Calculations on tungsten aluminum boride [Cmcm, orthorhombic] with r²SCAN yield a density of 10.65 g/cm³, an energy above competing phases of -19 meV/atom, a cohesive energy of 6.24 eV/atom and a states at Fermi level of 0.19 per eV per atom. With r²SCAN, we obtain for Al2C3Hf5 [R-3m, rhombohedral] a volume of 15.8 Å³/atom. With G0W0 from r2SCAN, with spin-orbit coupling where it matters, at 300 K, we obtain for brownmillerite barium indate a density-of-states mass of the electrons by G0W0 of 0.26 mₑ. With r²SCAN, we obtain for KPd3Tl2 [P6/mmm] a bulk modulus of 73 GPa. Calculations on the (1 1 0) surface of Ta7W5 [P4/mmm, tetragonal] with r²SCAN yield a surface energy of 2.93 J/m2. Calculations on Ca2PbPd2 [Fdd2, orthorhombic] with r²SCAN yield a density of 7.02 g/cm³, a cohesive energy of 3.74 eV/atom and a states at Fermi level of 0.179 per eV per atom. Calculations on TaRhGa [P-62m] with r2SCAN+rVV10 yield a volume of 15.1 Å³/atom. Calculations on O8P2SnSr [C2/c, monoclinic] with HSE yield a calculated band gap of 5.83 eV. In experiments on O8P2SnSr (phase not stated), the optical gap is 3.76 eV (UV absorption edge, UV-Vis absorption). With r²SCAN, we obtain for AlPb2Zr5 [I4/mcm, tetragonal] a density of 8.34 g/cm³, an energy above competing phases of -38 meV/atom, a cohesive energy of 5.14 eV/atom and a states at Fermi level of 0.85 per eV per atom. Calculations on Ba5Ga6O14 [Cmc21, orthorhombic] (temperature: 300) with Boltzmann equation in PBEsol yield a mean width of the phonons, as a share of their frequency, at 300 K by the Boltzmann equation in PBEsol of 3.80 % and a share of the lattice thermal conductivity that is tunnelling between modes at 300 K by the Boltzmann equation in PBEsol of 40.48 %. With r²SCAN, we obtain for stannite copper cadmium germanium sulfide an electronic permittivity by r2SCAN of 8.14. With r²SCAN, we obtain for Tm3Ni3Al [Cmcm] a width of the hyperbolic range of photon energy of 0.00 eV, a chroma C* of 2, a lightness L* of 78, a redness a* of 1, a yellowness b* of 2 and a least plasma energy over polarisations of 2.62 eV. With r²SCAN, we obtain for MgZrGa2 [P4/mmm] a net moment of 0.00 μB/atom. Calculations on Ca3BN3 [P4/mmm] with DD-RSH-CAM yield a calculated excess of the least direct gap over the band gap by DD-RSH-CAM of 0.01 eV. With r2SCAN+rVV10, we obtain for CuAlSnSe4 [I-4] a net moment of 0.00 μB/atom. Calculations on CuHg2BSe4 [I-4] with r²SCAN yield an energy of formation of -0.21 eV/atom.